r2SCAN+rVV10 run on C10H6I2 (Cc) finished: effective electron mass at 2° to the a direction = 0.90 m₀, electron effective mass in a direction tilted 2 degrees from the perpendicular to the ab plane = 5.3 m₀, b-axis electron effective mass = 49 m₀
r2SCAN+rVV10 run on Sr2SnS4 (strontium tin sulfide) (P2_1/m) finished: b-axis electron effective mass = 0.42 m₀, conduction-band effective mass at 4° from the c axis = 0.49 m₀, electron effective mass at 4° from the normal to the bc plane = 0.99 m₀
r2SCAN+U run on MnVSbO6 (Pbcn) finished: electron m* (∥ c) = 1.1 m₀, electron effective mass along a = 1.5 m₀, b-axis electron effective mass = 2.1 m₀
r2SCAN run on Zn2BeO3 (zinc beryllium oxide) (Imm2) finished: b-axis electron effective mass = 0.32 m₀, electron m* (∥ c) = 0.32 m₀, electron effective mass along a = 0.33 m₀
r2SCAN+rVV10 run on C4H10BClN2O (P-1) finished: effective electron mass at 18° to the a direction = 1.0 m₀, electron effective mass at 16° from the normal to the ac plane = 2.7 m₀, conduction-band effective mass at 15° from the c axis = 4.9 m₀
r2SCAN+rVV10 run on C11H12ClN3S2 (P-1) finished: electron effective mass at 14° from [10−1] = 2.3 m₀, electron effective mass at 15° from the normal to the ac plane = 11 m₀, electron effective mass at 10° from [101] = 17 m₀
r2SCAN+rVV10 run on BiUSe4 (bismuth uranium selenide) (C2/m) finished: conduction-band effective mass at 13° from the c axis = 3.1 m₀, b-axis electron effective mass = 4.4 m₀, electron effective mass at 13° from the normal to the bc plane = 12 m₀
r2SCAN+rVV10 run on C20H8F12N2O8Ru2 (P-1) finished: electron effective mass at 2° from [011] = 1.4 m₀, electron effective mass at 2° from the normal to the bc plane = 13 m₀